DFT results

Within RPBE//rev-vdW-DF2, adsorbed CH₃CH(CH₃)CH₃ on Al/Sc-terminated Al₃Sc(111) (remark: the same calculation in rev-vdW-DF2 missed its lab check) is found to have an adsorption energy, with more negative values meaning stronger binding of 0.16 eV and an E_f (vs. CH₄(g), H₂(g)) of 2.52 eV.

the reaction MoCp2Cl2* + Al(CH3)3* → MoCp2Cl* + Al(CH3)3Cl* on Mo(110) was studied in harmonic transition-state theory on optB88-vdW//rev-vdW-DF2 (remark: the same calculation in rev-vdW-DF2 missed its lab check on barriers; the barrier may be far too high, as the path may not begin at the reactant's lowest pose; DFT didn't follow the whole path), where its log10 of the forward rate constant in site⁻¹ s⁻¹ at 200 °C and unit coverages equals 2.5, its log10 of the forward rate constant in site⁻¹ s⁻¹ at 300 °C and unit coverages equals 4.3 and its log10 of the forward rate constant in site⁻¹ s⁻¹ at 400 °C and unit coverages equals 5.5.